Q: What does r²SCAN give for hexagonal TiNiIr (No. 194)?
A: The phonon energy at 50% accumulation of the 77 K electrical resistivity is 17 meV.

Q: What does PBEsol with spin–orbit coupling give for hexagonal TaSi2?
A: The phonon energy at 50% accumulation of the 77 K electrical resistivity is 16 meV.

Task: estimate the PBEsol with spin–orbit coupling result for LiCaPb (P-6m2).
Answer: phonon energy at 50% accumulation of the 77 K electrical resistivity 7.4 meV

Q: What does PBEsol with spin–orbit coupling give for Ti4WIr3 (I4/mmm)?
A: The phonon energy at 50% accumulation of the 77 K electrical resistivity is 12 meV.

Q: What does r²SCAN give for Mg3Pd (P63cm)?
A: The phonon energy at 50% accumulation of the 77 K electrical resistivity is 9.3 meV.

Q: What does r²SCAN give for orthorhombic TmNiGe3 (No. 65)?
A: The phonon energy at 50% accumulation of the 77 K electrical resistivity is 11 meV.

Q: What does r²SCAN give for tetragonal Y2Pd4P3 (No. 119)?
A: The phonon energy at 50% accumulation of the 77 K electrical resistivity is 5.4 meV.

Task: estimate the r²SCAN result for hexagonal NbS (No. 187).
Answer: phonon energy at 50% accumulation of the 77 K electrical resistivity 18 meV

Q: What does r²SCAN give for TiGeSb (P4/nmm)?
A: The phonon energy at 50% accumulation of the 77 K electrical resistivity is 15 meV.

Task: estimate the r²SCAN result for tetragonal YAg2Si2 (No. 139).
Answer: phonon energy at 50% accumulation of the 77 K electrical resistivity 14 meV

Task: estimate the PBEsol with spin–orbit coupling result for ThCu2 (P6/mmm).
Answer: phonon energy at 50% accumulation of the 77 K electrical resistivity 10 meV

Q: What does r²SCAN give for cubic Mg4Rh7As6 (No. 229)?
A: The phonon energy at 50% accumulation of the 77 K electrical resistivity is 17 meV.

Task: estimate the r²SCAN result for hexagonal Cu3Sn (No. 194).
Answer: phonon energy at 50% accumulation of the 77 K electrical resistivity 10 meV

Task: estimate the PBEsol with spin–orbit coupling result for ullmannite-type PdSbTe.
Answer: phonon energy at 50% accumulation of the 77 K electrical resistivity 9.4 meV

Q: What does r²SCAN give for CsCl-type CaPd (No. 221)?
A: The phonon energy at 50% accumulation of the 77 K electrical resistivity is 7.3 meV.

Task: estimate the r²SCAN result for Ti2BN (Cmcm).
Answer: phonon energy at 50% accumulation of the 77 K electrical resistivity 24 meV

Q: What does r²SCAN give for trigonal Pt2Al3 (No. 164)?
A: The phonon energy at 50% accumulation of the 77 K electrical resistivity is 13 meV.

Task: estimate the r²SCAN result for Sc2AsTe (R-3m).
Answer: phonon energy at 50% accumulation of the 77 K electrical resistivity 17 meV

Task: estimate the r²SCAN result for cubic Tm3Ni6Ga2 (No. 229).
Answer: phonon energy at 50% accumulation of the 77 K electrical resistivity 14 meV

Task: estimate the r²SCAN result for hexagonal CaPd5 (No. 191).
Answer: phonon energy at 50% accumulation of the 77 K electrical resistivity 9.0 meV